Calculated properties

DFT-r2SCAN predicts that MgNiRhSn (space group F-43m, No. 216) has a d_NN(Mg–Ni) of 2.69 angstrom, a d_NN(Mg–Rh) of 2.69 angstrom and a d_NN(Ni–Sn) of 2.69 angstrom.
r2SCAN+U predicts that Rb2SrNiF6 (space group Fm-3m) has a d_NN(Ni–F) of 2.01 angstrom, a d_NN(Sr–F) of 2.36 angstrom and a d_NN(Rb–F) of 3.10 angstrom.
DFT-r2SCAN gives Th2Zn17-type Sm2Fe17N3 a d_NN(Fe–N) of 1.90 angstrom, a shortest Fe–Fe bond length of 2.40 angstrom and a d_NN(Sm–N) of 2.53 angstrom.
r2SCAN+U gives LiNpClF4 (space group C2/m) a d_NN(Li–F) of 1.82 angstrom, a d_NN(Np–F) of 2.12 angstrom and a d_NN(Np–Cl) of 2.74 angstrom.
DFT-r2SCAN gives Na4In3AlSe8 (space group R-3m, No. 166) a d_NN(Al–Se) of 2.64 angstrom, a d_NN(In–Se) of 2.75 angstrom and a d_NN(Na–Se) of 2.98 angstrom.
r2SCAN+U predicts that ZnMn3(P2O7)2 (space group P21/c, No. 14) has a d_NN(P–O) of 1.50 angstrom, a d_NN(Zn–O) of 2.08 angstrom and a d_NN(Mn–O) of 2.10 angstrom.
r2SCAN+rVV10 gives C12H8ClNO5S (space group P-1, No. 2) a d_NN(C–H) of 1.08 angstrom, a d_NN(O–N) of 1.22 angstrom, a shortest C–C bond length of 1.38 angstrom, a d_NN(C–O) of 1.40 angstrom, a d_NN(O–S) of 1.43 angstrom and a d_NN(C–Cl) of 1.74 angstrom.
r2SCAN+rVV10 predicts that C17H11N5O2 (space group P-1, No. 2) has a d_NN(C–H) of 1.08 angstrom, a d_NN(O–N) of 1.23 angstrom, a d_NN(C–N) of 1.30 angstrom, a shortest C–C bond length of 1.35 angstrom and a shortest N–N bond length of 1.36 angstrom.
DFT-r2SCAN predicts that Zr2VPd (space group P4/mmm, No. 123) has a d_NN(Zr–V) of 2.88 angstrom and a d_NN(Zr–Pd) of 2.90 angstrom.
DFT-r2SCAN predicts that Cs2Ni2PuS4 (space group C2/m, No. 12) has a d_NN(Ni–S) of 2.28 angstrom, a d_NN(Pu–S) of 2.76 angstrom and a d_NN(Cs–S) of 3.46 angstrom.
DFT-r2SCAN predicts that BaCaHfZrO6 (space group F-43m, No. 216) has a d_NN(Hf–O) of 2.07 angstrom, a d_NN(Zr–O) of 2.08 angstrom, a d_NN(Ba–O) of 2.93 angstrom and a d_NN(Ca–O) of 2.93 angstrom.
DFT-r2SCAN gives Hf5ZrAl3 (space group P63/mcm, No. 193) a d_NN(Hf–Al) of 2.78 angstrom, a shortest Hf–Hf bond length of 2.95 angstrom and a shortest Zr–Zr bond length of 2.95 angstrom.
DFT-r2SCAN gives LuAlSi (space group Cmcm, No. 63) a d_NN(Al–Si) of 2.62 angstrom and a d_NN(Lu–Si) of 2.83 angstrom.
DFT-r2SCAN predicts that Sr2GaSi3 (space group Fmmm, No. 69) has a shortest Si–Si bond length of 2.35 angstrom, a d_NN(Ga–Si) of 2.40 angstrom, a d_NN(Sr–Si) of 3.32 angstrom and a d_NN(Sr–Ga) of 3.35 angstrom.
DFT-r2SCAN predicts that ScCo6P4 (space group P-6m2, No. 187) has a d_NN(Co–P) of 2.17 angstrom and a d_NN(Sc–P) of 2.70 angstrom.
DFT-r2SCAN predicts that Ho4B6O15 (space group C2/c, No. 15) has a d_NN(B–O) of 1.42 angstrom and a d_NN(Ho–O) of 2.21 angstrom.
r2SCAN+rVV10 gives Li4TbDy3Te8 (space group R-3m, No. 166) a d_NN(Li–Te) of 3.02 angstrom, a d_NN(Dy–Te) of 3.07 angstrom and a d_NN(Tb–Te) of 3.07 angstrom.
DFT-r2SCAN gives Ac2CuUS6 (space group C2/m) a d_NN(Cu–S) of 2.43 angstrom, a d_NN(U–S) of 2.60 angstrom and a d_NN(Ac–S) of 2.97 angstrom.
r2SCAN+U gives NaTl2NpBr6 (space group P21/c, No. 14) a d_NN(Np–Br) of 2.90 angstrom, a d_NN(Na–Br) of 2.93 angstrom and a d_NN(Tl–Br) of 3.30 angstrom.
DFT-r2SCAN gives Pd14ZnBi (space group P4/mmm, No. 123) a shortest Pd–Pd bond length of 2.75 angstrom, a d_NN(Pd–Zn) of 2.75 angstrom and a d_NN(Pd–Bi) of 2.80 angstrom.
DFT-r2SCAN predicts that Ti3AlO (space group Cmcm) has a d_NN(Ti–O) of 2.07 angstrom and a d_NN(Ti–Al) of 2.68 angstrom.
r2SCAN+rVV10 predicts that Sr2CeNpS6 (space group P21/c) has a d_NN(Np–S) of 2.66 angstrom, a d_NN(Ce–S) of 2.70 angstrom and a d_NN(Sr–S) of 2.97 angstrom.
DFT-r2SCAN gives SrCu5In2 (space group Immm) a shortest Cu–Cu bond length of 2.37 angstrom, a d_NN(Cu–In) of 2.67 angstrom and a d_NN(Sr–Cu) of 3.19 angstrom.
DFT-r2SCAN predicts that CaHfRh4Si4 (space group P4/mmm, No. 123) has a shortest Si–Si bond length of 2.31 angstrom, a d_NN(Rh–Si) of 2.36 angstrom, a d_NN(Hf–Si) of 3.05 angstrom and a d_NN(Ca–Si) of 3.09 angstrom.